At the r2SCAN meta-GGA level, Co$_{3}$Pt$_{13}$ (Amm2, orthorhombic) shows a density of states at the Fermi level of 0.97 per eV per atom. At the r2SCAN meta-GGA level, Zr3TiAu4 (P4mm) shows a density of states at the Fermi level of 0.52 per eV per atom. At the r2SCAN meta-GGA level, La$_{2}$MgPd$_{3}$Zn$_{4}$ (P-4m2, tetragonal) shows a density of states at the Fermi level of 0.49 per eV per atom. At the r2SCAN meta-GGA level, Ca2Pd3P4 (I4/mmm) shows a density of states at the Fermi level of 0.37 per eV per atom. At the r2SCAN meta-GGA level, BaYPd$_{2}$Ga$_{2}$ (P-3m1, trigonal) shows a density of states at the Fermi level of 0.71 per eV per atom. At the r2SCAN meta-GGA level, ZrNiCd (Cmcm) shows a density of states at the Fermi level of 0.39 per eV per atom. At the r2SCAN meta-GGA level, LiEu$_{2}$Ge$_{3}$ (Pnnm, orthorhombic) shows a density of states at the Fermi level of 0.61 per eV per atom. According to r2SCAN+U, LiNiCo$_{2}$F$_{8}$ (Cmmm, orthorhombic) has a density of states at the Fermi level of 0.52 per eV per atom. According to r2SCAN meta-GGA, Sc12Cu5Sn (Immm) has a density of states at the Fermi level of 0.62 per eV per atom. At the r2SCAN meta-GGA level, Sr$_{2}$ZnGeN (P2$_{1}$/m, monoclinic) shows a density of states at the Fermi level of 0.39 per eV per atom. At the r2SCAN meta-GGA level, MnNi$_{4}$Al$_{3}$ (R-3m, rhombohedral) shows a density of states at the Fermi level of 0.55 per eV per atom. According to r2SCAN meta-GGA, W$_{3}$P (I-42m, tetragonal) has a density of states at the Fermi level of 0.57 per eV per atom.